Formula; System; Functional; Remark; Result
Si₀.₅Ge₀.₅ on Ge(001) with a substitutional B impurity (Ge or Si site) at the interface; impurity sheet density 1.55×10¹⁴ cm⁻²; hybrid DFT (HSE06); the alloy is an ordered stand-in; "interface segregation energy E_seg with respect to bulk Ge 0.03 eV; interface segregation energy with respect to a bulk-like site in Si₀.₅Ge₀.₅ -0.13 eV; partitioning energy (bulk Si₀.₅Ge₀.₅ minus bulk Ge) 0.16 eV"
VNi₂/BeTe(001) Schottky contact; -; DFT (r2SCAN); -; areal energy density of the interface 1.61 J/m2
orthorhombic Ta₃N₅(110)/orthorhombic GdScO₃(110); -; r2SCAN+rVV10; -; "work of separation (WoS) 2.16 J/m2; shortest interfacial contact distance 1.90 Å; interface dipole 2.53 eV"
cubic CoCr₂O₄(111) on hexagonal MoTe₂(0001); -; r2SCAN+rVV10 with HSE06 band edges; -; "valence-band edge of CoCr₂O₄ above that of MoTe₂ -1.16 eV; conduction-band edge of CoCr₂O₄ above that of MoTe₂ 1.48 eV"